{"compound": "antiparallel bilayer of Sb2Te3 midway between AbCaB CbAcB and AbCaB AcBaC stacking", "system": "sites lettered from the bottom, anions in capitals", "method": "r²SCAN+rVV10", "remark": "not checked against measurements", "energy relative to AbCaB CbAcB stacking [meV per unit cell]": 28.29, "interlayer spacing d (between the facing atomic planes) [angstrom]": 3.249}